First-principles data

1. RbK2GdV2O8 in P-3m1: r2SCAN+U (remark: the magnetic order is undecided) magnetic moment 0.50 μB per atom
2. In5Bi3Se12 in Ia-3d: HSE06+D3 magnetic moment 0.00 μB per atom